Simulation summary

| Crystal | System | Functional | Remark | Distance from the film's outermost cations to the electrode's first plane [Å] | Buckling of the electrode's first plane [Å] | Bader charge of the nearer half of the electrode [e/nm²] | Mean Bader charge of the film's outermost O [e] | Greatest height of the film's O beyond its outermost cations [Å] |
|---|---|---|---|---|---|---|---|---|
| a shorted capacitor of polar (Pca21) Hf0.5Zr0.5O2 (111) between Ru(0001) electrodes | 6 cation planes thick, ordered alloy, hcp Ru strained to fit the film, abrupt single-domain model, polarization counted from cubic fluorite, with 1/2 O removed and 1/2 F added for each outermost cation at its top interface, polarized away from the top interface, at the interface that the polarization points toward | r2SCAN+rVV10 | not checked against measurements | 2.79 | 0.16 | -0.81 | -1.27 | 0.79 |
| a shorted capacitor of tetragonal (P4mm) KNbO3 (001) between Ag(001) electrodes | 17 cation planes thick, ending in KO, fcc Ag strained to fit the film, abrupt single-domain model, at the interface that the polarization points away from | r2SCAN+rVV10 | not checked against measurements | 2.63 | 0.51 | 1.76 | -1.17 | 0.26 |
| shorted KNbO3-based FeCAP (P4mm phase, (001) orientation) with Ir(001) electrodes | 17 cation planes thick, ending in NbO2, fcc Ir strained to fit the film, abrupt single-domain model, at the interface that the polarization points toward | r2SCAN+rVV10 | not checked against measurements | 1.98 | 0.00 | -0.23 | -1.13 | -0.12 |
| shorted PbTiO3-based FeCAP (P4mm phase, (001) orientation) with Pt(001) electrodes | 17 cation planes thick, ending in TiO2, at -2% biaxial strain, fcc Pt strained to fit the film, abrupt single-domain model, at the interface that the polarization points toward | r2SCAN+rVV10 | not checked against measurements | 2.16 | 0.00 | -2.86 | -1.20 | -0.56 |